β-phase Ga₂O₃ (010) facet with a hydroxyl layer of 5.8 terminally bound and 5.8 bridge-bonded OH per nm², reacted HBr (split into Br (on Ga) and H (on O)), surface coverage 0.73 nm⁻² by r²SCAN on r²SCAN+rVV10 geometries (remark: other products may be lower) -> ΔE_vac (adsorbate-covered minus adsorbate-free surface) 0.36 eV